Q: What does PET-MAD-S 1.6 (machine-learned potential) give for monoclinic Y5LaSb6 [C2/m]?
A: The lowest optical phonon at the zone centre (negative if imaginary) is 57.28 cm⁻¹.

Task: estimate the r2SCAN+D4 result for Mg2Au3Ag3 [Immm].
Answer: volume 17.3 Å³/atom

Task: estimate the PBEsol result for a (110) slab of CsCl-type thorium monoantimonide (slab thickness = 10.8 Å).
Answer: work function 3.60 eV

Q: What does r2SCAN+D3(BJ)-ATM give for a (11-20) slab of rhombohedral TiMgN2 [R-3m] (slab thickness = 10.5 Å)?
A: The ionization energy is 4.19 eV.

Q: What does PBEsol give for a neutral copper-on-sulfur antisite defect (5-fold site) in orthorhombic CuThKS3 [Cmcm] (36-atom cell, μ_i = μ_i(pure element))?
A: The formation energy is 4.93 eV.

Q: What does LDA give for InGa2Sb3 [P3m1]?
A: The calculated gap between filled and empty levels is 0.000 eV.

Task: estimate the B1WC result for selenium-site tellurium (site 2 of 3) in trigonal ordered InSe0.5S0.5 [P3m1] (1 out of 9).
Answer: calculated widest gap near the Fermi level 1.260 eV and calculated gap between filled and empty levels 1.260 eV

Task: estimate the SevenNet-0 (machine-learned potential) result for a neutral zinc-on-silicon antisite defect in trigonal Zn2CaSrSi2 [P-3m1] (24-atom cell, μ_i = μ_i(pure element)).
Answer: formation energy 0.64 eV

Task: estimate the r²SCAN result for a neutral vacancy on the cadmium sublattice (site 5 of 8) in rhombohedral Cd4SSe2Te [R3m] (48-atom cell, μ_i = μ_i(pure element)).
Answer: formation energy 3.84 eV

Task: estimate the r²SCAN result for gallium-site cadmium in TlSe-type In0.5Ga0.5Te (1 out of 8).
Answer: lattice constant a 8.396 Å, lattice constant c 6.914 Å, mean distance from the doped site to its 4 nearest neighbours 2.840 Å and change in volume per atom -1.606 %

Task: estimate the HISS result for a neutral F interstitial in AgTeF6 [Fm-3m] (32-atom cell).
Answer: density of states within about 0.4 eV of the Fermi level 0.299 states/eV per atom

Q: What does PET-OMat-S (machine-learned potential) give for a (10-10) slab of hexagonal InCuCa [P-62m] (slab thickness = 12.7 Å)?
A: The surface energy is 0.78 J/m2.

Q: What does PBEsol give for a (001) slab of HT-PtTiGe (slab thickness = 11.2 Å)?
A: The calculated band gap is 0.00 eV.

Q: What does r²SCAN give for a (010) slab of orthorhombic W3B [Cmcm] (slab thickness = 4.6 Å)?
A: The density of states within about 0.2 eV of the Fermi level is 0.829 states/eV per atom.

Q: What does HSEsol give for a (001) slab of monoclinic Y3Te2S2 [C2/m] (slab thickness = 21.5 Å)?
A: The calculated band gap is 0.00 eV.

Task: estimate the WC result for the (10-10) surface of HfMo2N3 [P6322] (8.7 Å film).
Answer: density of states within about 0.2 eV of the Fermi level 0.477 states/eV per atom

Q: What does SCAN+rVV10 give for Hf4ZrBN4 [I4/m] (remark: doubtful: it includes the strain energy of another functional's geometry)?
A: The formation energy is -1.81 eV/atom.

Q: What does PET-OMAD-S (machine-learned potential) give for tetragonal ordered BaIn2.5Ga1.5 [P-4m2]?
A: The highest zone-centre vibration of the computed cell is 181.8 cm⁻¹.

Task: estimate the r²SCAN result for the (100) surface of RbKSc2As2O [I4mm] (6.5 Å film).
Answer: calculated band gap 0.00 eV

Task: estimate the r²SCAN result for hexagonal Pd2Ge [P-62m].
Answer: formation energy -0.53 eV/atom

Task: estimate the LDA result for hexagonal Ti5Si3O [P63/mcm] (remark: doubtful: it includes the strain energy of another functional's geometry).
Answer: formation energy -1.40 eV/atom

Q: What does PBEsol give for orthorhombic Pb5SSe2Te2 [Immm]?
A: The calculated band gap is 0.16 eV.

Task: estimate the r²SCAN result for a (100) slab of orthorhombic GaRh3 [Pmmn] (slab thickness = 4.4 Å).
Answer: surface energy 1.69 J/m2

Task: estimate the SevenNet-0 (machine-learned potential) result for magnesium-site cadmium in tetragonal Zn4Au3MgBa2 [P-4m2] (1 out of 4).
Answer: substitution energy -0.09 eV